GaAl3As4 (Cm), B substituting for Ga (site 1 of 2), 1 in 4 / DFT (LDA) (remark: doubtful: it includes the strain energy of another functional's geometry) / ΔE_sub 1.71 eV